Computed values

| formula | system | theory | remark | result |
|---|---|---|---|---|
| amorphous indium-gallium oxide (1:2 In:Ga) | O atom (bonded to 1 In and 2 Ga; 3.40 Å from the defect) at interstitial H (charge -1; as a hydroxyl; nearest metals Ga at 2.3 Å, Ga at 2.5 Å, In at 2.5 Å, Ga at 2.9 Å and In at 3.0 Å) | LAK on r²SCAN geometries | such values missed their lab check; a learned potential made the glass; metals trap two of the electrons, and in HSE06 such forms are almost never as stable as charge +1; includes a lasting rearrangement of the glass | ¹⁷O quadrupolar coupling constant C_Q 5.49 MHz |
| In-Ga-Zn oxide (amorphous, 10:1:1 metal atomic ratio) | O atom (bonded to 2 In and 1 Ga at 1.81 to 2.11 Å) (the higher in coupling of 2 such), quenched structure 5, no defects | LAK on r²SCAN geometries | such values missed their lab check; a learned potential made the glass | ¹⁷O quadrupolar coupling constant C_Q 4.59 MHz |
| amorphous In-Zn oxide (In:Zn = 1:5) | O atom (bonded to 2 In and 1 Zn at 1.96 to 2.14 Å), defect-free, quenched sample 3 | LAK on r²SCAN geometries | such values missed their lab check; a learned potential made the glass | ¹⁷O quadrupolar coupling constant C_Q 5.00 MHz |
| amorphous indium-gallium oxide (2:1 In:Ga) | O atom (bonded to 2 In and 1 Ga; 3.99 Å from the defect) (the higher in coupling of 2 such) at an O vacancy holding one H (charge -1; as H on metal; the missing O was bonded to 4 In; nearest metals In at 2.0 Å, In at 2.2 Å, In at 2.4 Å, In at 2.6 Å and Ga at 3.4 Å) | HSE06 on r²SCAN geometries | such values missed their lab check; a learned potential made the glass; it may ionize in a larger cell; metals trap two of the electrons, and in HSE06 such forms are almost never as stable as charge +1; includes a lasting rearrangement of the glass | ¹⁷O quadrupolar coupling constant C_Q 5.86 MHz |
| amorphous In-Ga-Zn oxide (In:Ga:Zn = 1:4:1) | O atom (bonded to 2 Ga and 1 Zn at 1.80 to 1.94 Å), defect-free, quenched sample 6 | r²SCAN with semicore states | such values missed their lab check; a learned potential made the glass | ¹⁷O quadrupolar coupling constant C_Q 4.36 MHz |
| amorphous indium-zinc oxide (1:1 In:Zn) | O atom (bonded to 3 In and 1 Zn; 2.89 Å from the defect) at an O vacancy (charge +2; the missing O was bonded to 2 In and 2 Zn; nearest metals In at 2.1 Å, In at 2.2 Å, Zn at 2.4 Å, Zn at 2.7 Å and Zn at 3.3 Å) | HSE06 on r²SCAN geometries | such values missed their lab check; a learned potential made the glass | ¹⁷O quadrupolar coupling constant C_Q -2.53 MHz |
| amorphous Ga-Zn oxide (Ga:Zn = 5:1) | O atom (bonded to 2 Ga and 1 Zn; 3.39 Å from the defect) at interstitial H (charge -1; as H on metal; nearest metals Ga at 1.6 Å, Zn at 1.9 Å, Ga at 3.0 Å, Ga at 3.2 Å and Ga at 3.2 Å) | HSE06 on r²SCAN geometries | such values missed their lab check; a learned potential made the glass; usually not the lowest form at this charge | ¹⁷O quadrupolar coupling constant C_Q 6.09 MHz |
| In-Ga-Zn oxide (amorphous, 2:3:1 metal atomic ratio) | O atom (bonded to 3 Ga; 3.57 Å from the defect) at an O vacancy holding one H (charge +1; as H on metal; the missing O was bonded to 2 In and 2 Ga; nearest metals Ga at 1.9 Å, Ga at 2.4 Å, In at 2.4 Å, In at 2.8 Å and In at 3.4 Å) | r2SCAN | such values missed their lab check; a learned potential made the glass | ¹⁷O quadrupolar coupling constant C_Q 4.53 MHz; EFG asymmetry parameter η 0.57 |
| In-Ga-Zn oxide (amorphous, 3:1:1 metal atomic ratio) | O atom (bonded to 1 In and 3 Ga; 2.52 Å from the defect) at an O vacancy (charge 0; the missing O was bonded to 1 In and 2 Ga; nearest metals In at 1.4 Å, Ga at 1.8 Å, Ga at 2.3 Å, In at 3.5 Å and In at 3.5 Å) | LAK on r²SCAN geometries | such values missed their lab check; a learned potential made the glass; it may ionize in a larger cell; the sign means little, as η is near 1 | ¹⁷O quadrupolar coupling constant C_Q 2.32 MHz |
| amorphous indium-zinc oxide (1:2 In:Zn) | O atom (bonded to 1 In and 3 Zn; 3.23 Å from the defect) at interstitial H (charge -1; as H on metal; nearest metals Zn at 1.6 Å, In at 2.2 Å, Zn at 2.4 Å, In at 3.1 Å and Zn at 3.1 Å) | LAK on r²SCAN geometries | such values missed their lab check; a learned potential made the glass; usually not the lowest form at this charge | ¹⁷O quadrupolar coupling constant C_Q -0.71 MHz |
| amorphous gallium-zinc oxide (1:5 Ga:Zn) | O atom (bonded to 1 Ga and 3 Zn; 2.89 Å from the defect) at interstitial H (charge -1; as H on metal; nearest metals Zn at 1.6 Å, Zn at 1.6 Å, Zn at 2.8 Å, Zn at 2.9 Å and Zn at 3.2 Å) | LAK on r²SCAN geometries | such values missed their lab check; a learned potential made the glass; usually not the lowest form at this charge; includes a lasting rearrangement of the glass | ¹⁷O quadrupolar coupling constant C_Q -2.50 MHz |
| amorphous indium-zinc oxide (1:3 In:Zn) | O atom (neighbours Zn at 1.95 Å (which has 4 O), In at 2.06 Å (5 O), In at 2.11 Å (6 O), Zn at 2.25 Å (4 O); 2.61 Å from the defect) at an O vacancy with one H 2.1 Å away (charge -1; as H on metal; the missing O was bonded to 2 In and 2 Zn; the metals nearest to the vacant site are Zn at 1.7 Å, In at 2.0 Å, Zn at 2.3 Å, In at 2.6 Å and Zn at 2.6 Å) | HSE06 on r²SCAN geometries | such values missed their lab check; a learned potential made the glass; it may ionize in a larger cell; metals trap two of the electrons, and in HSE06 such forms are almost never as stable as charge +1 | ¹⁷O quadrupolar coupling constant C_Q -2.22 MHz; EFG asymmetry parameter η 0.70 |
| amorphous indium-gallium oxide (3:1 In:Ga) | O atom (bonded to 2 In and 1 Ga; 3.03 Å from the defect) at an O vacancy (charge 0; the missing O was bonded to 3 In; nearest metals In at 1.6 Å, In at 2.2 Å, In at 2.6 Å, In at 2.8 Å and Ga at 3.0 Å) | r2SCAN | such values missed their lab check; a learned potential made the glass | ¹⁷O quadrupolar coupling constant C_Q 4.72 MHz; EFG asymmetry parameter η 0.40 |
| amorphous indium-gallium oxide (1:5 In:Ga) | O atom (bonded to 3 Ga at 1.86 to 1.96 Å) (the lower in coupling of 2 such), quenched structure 7, no defects | LAK on r²SCAN geometries | such values missed their lab check; a learned potential made the glass | ¹⁷O quadrupolar coupling constant C_Q 4.80 MHz |
| In-Ga-Zn oxide (amorphous, 1:1:4 metal atomic ratio) | O atom (bonded to 4 Zn; 2.52 Å from the defect) at an O vacancy (charge 0; the missing O was bonded to 3 Zn; nearest metals Zn at 1.6 Å, Zn at 1.7 Å, Zn at 2.1 Å, Zn at 3.0 Å and Zn at 3.0 Å) | LAK on r²SCAN geometries | such values missed their lab check; a learned potential made the glass | ¹⁷O quadrupolar coupling constant C_Q 1.60 MHz |
| glassy Ga₂O₃ | O atom (bonded to 3 Ga at 1.81 to 1.97 Å) (the lower in coupling of 2 such), quenched structure 7, no defects | r²SCAN with semicore states | such values missed their lab check; a learned potential made the glass | ¹⁷O quadrupolar coupling constant C_Q 4.56 MHz |
| In-Ga-Zn oxide (amorphous, 3:2:1 metal atomic ratio) | O atom (bonded to 2 Ga and 2 Zn; 3.28 Å from the defect) at interstitial H (charge -1; as H on metal; nearest metals Zn at 1.7 Å, In at 1.8 Å, In at 2.6 Å, In at 3.3 Å and Ga at 3.7 Å) | LAK on r²SCAN geometries | such values missed their lab check; a learned potential made the glass; usually not the lowest form at this charge | ¹⁷O quadrupolar coupling constant C_Q 3.62 MHz |
| amorphous gallium-zinc oxide (2:1 Ga:Zn) | O atom (bonded to 2 Ga and 1 Zn; 2.55 Å from the defect) at an O vacancy (charge +2; the missing O was bonded to 2 Ga and 1 Zn; nearest metals Ga at 2.1 Å, Zn at 2.1 Å, Ga at 2.5 Å, Zn at 2.8 Å and Ga at 3.1 Å) | r2SCAN | such values missed their lab check; a learned potential made the glass; includes a lasting rearrangement of the glass | ¹⁷O quadrupolar coupling constant C_Q 6.35 MHz; EFG asymmetry parameter η 0.34 |
| In-Ga-Zn oxide (amorphous, 2:1:3 metal atomic ratio) | O atom (neighbours Ga at 1.85 Å (which has 4 O), Zn at 2.08 Å (4 O), Zn at 2.15 Å (4 O), In at 2.17 Å (6 O); 2.29 Å from the defect) at an O vacancy holding one H (charge +1; as H on metal; the missing O was bonded to 1 Ga and 2 Zn; nearest metals Ga at 1.8 Å, Zn at 1.9 Å, Zn at 2.1 Å, Zn at 2.9 Å and Ga at 3.3 Å) | LAK on r²SCAN geometries | such values missed their lab check; a learned potential made the glass; the sign means little, as η is near 1 | ¹⁷O quadrupolar coupling constant C_Q 2.83 MHz; EFG asymmetry parameter η 0.97 |
| In-Ga-Zn oxide (amorphous, 1:1:2 metal atomic ratio) | O atom (bonded to 2 In and 2 Zn; 3.67 Å from the defect) at interstitial H (charge +1; as a hydroxyl; nearest metals Zn at 2.4 Å, Zn at 2.4 Å, Zn at 2.5 Å, In at 2.7 Å and Zn at 2.8 Å) | r2SCAN | such values missed their lab check; a learned potential made the glass; includes a lasting rearrangement of the glass | ¹⁷O quadrupolar coupling constant C_Q -3.12 MHz; EFG asymmetry parameter η 0.38 |
| In-Ga-Zn oxide (amorphous, 1:3:6 metal atomic ratio) | O atom (bonded to 4 Zn; 3.80 Å from the defect) at an O vacancy (charge +2; the missing O was bonded to 1 Ga and 3 Zn; nearest metals Zn at 2.0 Å, Zn at 2.1 Å, Zn at 2.1 Å, Ga at 2.5 Å and Zn at 3.2 Å) | HSE06 on r²SCAN geometries | such values missed their lab check; a learned potential made the glass; the sign means little, as η is near 1 | ¹⁷O quadrupolar coupling constant C_Q -2.12 MHz |
| amorphous gallium-zinc oxide (1:2 Ga:Zn) | O atom (bonded to 1 Ga and 2 Zn at 1.82 to 1.92 Å), quenched structure 7, no defects | LAK on r²SCAN geometries | such values missed their lab check; a learned potential made the glass | ¹⁷O quadrupolar coupling constant C_Q 5.24 MHz |
| amorphous indium-zinc oxide (2:1 In:Zn) | O atom (bonded to 3 In and 1 Zn at 1.94 to 2.22 Å), quenched structure 4, no defects | r²SCAN with semicore states | such values missed their lab check; a learned potential made the glass | ¹⁷O quadrupolar coupling constant C_Q -2.64 MHz |
| In-Ga-Zn oxide (amorphous, 1:2:1 metal atomic ratio) | O atom (bonded to 2 In and 2 Ga; to 2 In and 1 Ga without the defect; 2.80 Å from the defect) at an O vacancy holding two H (charge 0; as two H on metals; the missing O was bonded to 2 Ga and 1 Zn; nearest metals Ga at 1.7 Å, Zn at 2.6 Å, Ga at 2.6 Å, Ga at 3.1 Å and Ga at 3.1 Å) | r2SCAN | such values missed their lab check; a learned potential made the glass; includes a lasting rearrangement of the glass | ¹⁷O quadrupolar coupling constant C_Q 2.61 MHz; EFG asymmetry parameter η 0.51 |